Simulation summary

Co2Pt2Ni in Imm2, -1.5% equibiaxial strain in (001) by PBEsol -> longest center-to-vertex distance in the Ni coordination polyhedron 3.025 Å, lattice strain perpendicular to the (001) planes 1.723 %
Ni3S in C2/m, [010]–[100] shear strain: +3.6% by PBEsol+DMFT -> calculated bandgap energy 0.00 eV
NiCu in Pm-3m, same cell size and shape as IrCu by HSEsol -> electronic density of states near the Fermi level (within about 0.2 eV) 0.637 states/eV per atom, spin polarisation in the vicinity of the Fermi level -62.17 %, maximum local spin moment 0.927 μB
CoNiGa2 in P4/mmm, P4/mmm site ordering, fraction of unlike pairs = 11% by HSE06 -> net magnetic moment μ 0.27 μ_B/atom
Cd7S2Se2Te3 in R3m by HSE06 -> calculated bandgap energy 0.88 eV
IF5 in Cmc21 by r²SCAN+D3(BJ) (remark: doubtful) -> me* 1.31 m₀
NbPdSi in Pnma, -2.4% biaxial strain in the (010) plane by HSE06 (remark: doubtful: the average over energy may be far from the value at the Fermi level itself, and can even change the other way) -> electronic density of states near the Fermi level (within about 0.4 eV) 0.407 states/eV per atom
C12Cl8N4S2 in C2/m, at 3 GPa by LDA (remark: doubtful: the gap is so narrow that the bands may be crossed or inverted) -> calculated smallest direct gap 0.075 eV
Ba4CuNiF12 in C2/m by SevenNet-l3i5 (machine-learned potential) -> cell volume per atom 15.7 Å^3/atom
MgAl2Se2S2 in C2 by LDA -> mh* (harmonic average over directions) 1.034 m₀
Sr4Sb2S in I4/mmm by r²SCAN+SOC -> E_form -1.51 eV atom⁻¹
Ag4CuCl5 in R3m by MGGAC -> calculated smallest direct gap 0.669 eV
C18H14O2S2 in P-1, at 1 GPa by r²SCAN+D3(BJ) -> lowest optical-branch frequency at the BZ center (negative for an imaginary mode) 59.83 1/cm
MnCo3Ni12 in P4/mmm by r²SCAN (remark: doubtful: the cell isn't fully relaxed) -> net magnetic moment μ 1.14 μ_B/atom
In8O8Te3S in P4/mmm by PBEsol -> cell volume per atom 16.9 Å^3/atom
NiAs-type ZrTe by r²SCAN -> D_calc 7.533 g/cm³, average nearest-neighbor distance 2.932 Å, lattice constant a 3.757 Å, unit-cell parameter c 7.891 Å, minimum pair distance r_min around Zr sites 2.932 Å; vs expt.: a = 3.962, c = 6.693 Å (NiAs type)
C10H4I2N4S4 in P21/c by r²SCAN+D3(BJ) (remark: doubtful: it relaxed to a cell whose proportions differ from the given one's by over 8%) -> E_form 0.15 eV atom⁻¹
Sr4MgZnSb4 in Cm, +0.75% equibiaxial strain in (001) by GW (G0W0@PBEsol) -> calculated smallest direct gap 1.223 eV
Fe3CuN in Pm-3m by r²SCAN -> D_calc 7.491 g/cm³, average nearest-neighbor distance 2.051 Å, lattice constant a 3.787 Å, ⟨d⟩ from the Fe site to its 2 NNs 1.894 Å; vs expt.: Fe3CuN (antiperovskite, Pm-3m): a = 3.774 Å (polycrystalline 80 nm film on Si(001), XRD)
Co8TiMn3Ga4 in Pm-3m by r²SCAN -> electronic density of states near the Fermi level (within about 0.4 eV) 0.690 states/eV per atom, spin polarisation in the vicinity of the Fermi level 12.10 %, maximum local spin moment 3.036 μB
C2CdN2Se2 in P21/c by rVV10 -> me* 0.78 m₀
Nb5V2 in I4/mmm, -2.4% equibiaxial strain in (001) by PBEsol (remark: doubtful: the average over energy may be far from the value at the Fermi level itself, and can even change the other way) -> electronic density of states near the Fermi level (within about 0.2 eV) 1.455 states/eV per atom
TiIr3Ga2 in P4/mmm, at 5 GPa by SevenNet-l3i5 (machine-learned potential) -> cell volume per atom 14.4 Å^3/atom
Co4Pd in I4/mmm, +1.5% equibiaxial strain in (100) by rev-vdW-DF2 -> net magnetic moment μ 1.39 μ_B/atom
Al6N5P in R3 by PBEsol -> stiffness matrix element C13 88.24 GPa, stiffness matrix element C33 298.5 GPa, stiffness matrix element C44 81.89 GPa, Poisson's ratio (Hill) 0.267, hardness (Vickers, empirical estimate) 14.00 GPa, isotropic aggregate VP 9.712 km s⁻¹
Rh3PO7 in R3m, same cell size and shape as Co3PO7 by PBEsol+DMFT -> maximum PM-phase persistent d-shell moment 0.201 μB, maximum instantaneous local moment of a d shell 1.303 μB, quasiparticle mass enhancement 1.283
SrCaSb in I4/mmm by mBEEF -> mh* (harmonic average over directions) 1.652 m₀
Sc2FeSn4Ge2 in I4/mmm by HISS (remark: doubtful) -> electronic density of states near the Fermi level (within about 0.2 eV) 0.113 states/eV per atom
RbLiSe in P4/nmm, uniaxial [100] strain of -2.4% by PBEsol (remark: without LO-TO splitting) -> highest optical phonon frequency at Γ 362 1/cm
Ba2NbMoO6 in Fm-3m by WC (remark: not the ground state) -> calculated bandgap energy 0.00 eV
C11H24Cl6In2Te2 in P-1 by LDA -> mh* (harmonic average over directions) 4.615 m₀
AlInSi2S6 in P312 by r²SCAN+D3(BJ) -> mh* (harmonic average over directions) 1.851 m₀, Hill-averaged shear modulus GH 21.88 GPa, E_Hill 55.42 GPa, stiffness matrix element C11 153.8 GPa, stiffness matrix element C12 43.82 GPa